a-InGaZnO4 obtained at a quenching rate of 3 K ps⁻¹, Ga atom (neighbours O at 1.87, 1.88, 1.89, 1.96 and 1.98 Å; nearest metal Zn at 2.82 Å; 4.97 Å from the defect) at an O vacancy (charge +1; the missing O was bonded to 2 Ga and 2 Zn; nearest metals Ga at 1.8 Å, Zn at 2.0 Å, Zn at 2.3 Å, Ga at 2.4 Å and Ga at 3.6 Å) by r2SCAN (remark: a learned potential made the glass; this form is never the stable one in HSE06) -> s contribution to the local spin moment in the PAW sphere 0.003 electrons, atomic p spin population (PAW sphere) 0.004 electrons, d component of the site-projected spin magnetisation (PAW sphere) 0.002 electrons